Simulation summary

| formula | symmetry | method | effective mass of electrons [m_0] |
|---|---|---|---|
| Hg4P6N12O | I-43m | r2SCAN | 0.79 |
| PbCdSeTe | #115 | LDA | 0.25 |